a shorted capacitor of polar (Pca21) Hf0.5Zr0.5O2 (001) between W(110) electrodes, 8 cation planes thick, ordered alloy, bcc W strained to fit the film, abrupt single-domain model, polarization counted from cubic fluorite, with Ta in place of all the outermost cations and 1/2 O added for each outermost cation at its top interface, polarized toward the top interface; RPBE on r2SCAN+rVV10 geometries (remark: not checked against measurements); Δ(E_CBM − E_F) at the top interface relative to the stoichiometric termination: -0.66 eV
short-circuited Pt(111)/wurtzite Al0.67Sc0.33N(0001)/Pt(111) capacitor, 8 cation planes thick, ordered alloy with zigzag chains of the rarer cation, fcc Pt strained to fit the film, abrupt single-domain model, with 1/3 N removed and 1/3 O added for each outermost cation at its top interface, polarized toward the top interface; TASK on r2SCAN+rVV10 geometries (remark: not checked against measurements); Δ(E_CBM − E_F) at the top interface relative to the stoichiometric termination: -0.84 eV
short-circuited SrRuO3/PbTiO3/SrRuO3 (001) capacitor with a tetragonal P4mm film and SrO-terminated electrodes, 17 cation planes thick, ending in TiO2, cubic perovskite SrRuO3 strained to fit the film, abrupt single-domain model, with Zr in place of all the outermost cations at its top interface, polarized away from the top interface; PBEsol on r2SCAN+rVV10 geometries (remark: not checked against measurements; sensitive to spin; carriers spilled into the film in r2SCAN+rVV10, so barriers and fields reflect a pinned band edge, not the interface; sensitive to spin in the reference capacitor; carriers spilled into the film in r2SCAN+rVV10, so barriers and fields reflect a pinned band edge, not the interface in the reference capacitor); Δ(E_CBM − E_F) at the top interface relative to the stoichiometric termination: -0.40 eV
MFM capacitor at V = 0 (film: Pca21 Hf0.5Zr0.5O2 (001), both electrodes: Mo (110)), 8 cation planes thick, ordered alloy, bcc Mo strained to fit the film, abrupt single-domain model, polarization counted from cubic fluorite, with 1 O added for each outermost cation at its top interface, polarized away from the top interface; LDA on r2SCAN+rVV10 geometries (remark: not checked against measurements); Δ(E_CBM − E_F) at the top interface relative to the stoichiometric termination: 0.26 eV
short-circuited Al(111)/wurtzite Al0.67Sc0.33N(0001)/Al(111) capacitor, 8 cation planes thick, ordered alloy with zigzag chains of the rarer cation, fcc Al strained to fit the film, abrupt single-domain model, with 1/3 H added for each outermost cation at its top interface, polarized toward the top interface; RPBE on r2SCAN+rVV10 geometries (remark: not checked against measurements; an electrode reconstructed; an electrode reconstructed in the reference capacitor); Δ(E_CBM − E_F) at the top interface relative to the stoichiometric termination: -0.21 eV
MFM capacitor at V = 0 (film: Pca21 Hf0.5Zr0.5O2 (111), both electrodes: Ru (0001)), 6 cation planes thick, ordered alloy, hcp Ru strained to fit the film, abrupt single-domain model, polarization counted from cubic fluorite, with 1/2 O removed and 1/2 N added for each outermost cation at its top interface, polarized away from the top interface; PBEsol on r2SCAN+rVV10 geometries (remark: not checked against measurements); Δ(E_CBM − E_F) at the top interface relative to the stoichiometric termination: -0.12 eV
polar tetragonal (P4mm) PbTiO3(001) slab between the (001) faces of two short-circuited platinum electrodes, 17 cation planes thick, ending in PbO, fcc Pt strained to fit the film, abrupt single-domain model, with Sr in place of all the outermost cations at its top interface, polarized away from the top interface; PBEsol on r2SCAN+rVV10 geometries (remark: not checked against measurements); Δ(E_CBM − E_F) at the top interface relative to the stoichiometric termination: 0.23 eV
short-circuited SrRuO3/BaTiO3/SrRuO3 (001) capacitor with a tetragonal P4mm film and RuO2-terminated electrodes, 17 cation planes thick, ending in BaO, cubic perovskite SrRuO3 strained to fit the film, abrupt single-domain model, with Ca in place of all the outermost cations at its top interface, polarized away from the top interface; TASK on r2SCAN+rVV10 geometries (remark: not checked against measurements; sensitive to spin; a band edge is near the Fermi level in r2SCAN+rVV10, so carriers may spill into the film; sensitive to spin in the reference capacitor); Δ(E_CBM − E_F) at the top interface relative to the stoichiometric termination: 0.01 eV
TiN/o-Hf0.5Zr0.5O2/TiN stack in short circuit ((001)-oriented Pca2_1 film, Ti-terminated (111) electrodes), single-domain ordered alloy with 8 cation layers, abrupt contacts to rock-salt TiN strained to the film's lattice, zero of polarization at cubic fluorite, polarized away from the top contact, where 1/2 F is added per outermost cation; LDA on r2SCAN+rVV10 geometries (remark: not checked against measurements; the reference film became distorted at an interface); Δ(E_CBM − E_F) at the top interface relative to the stoichiometric termination: -0.23 eV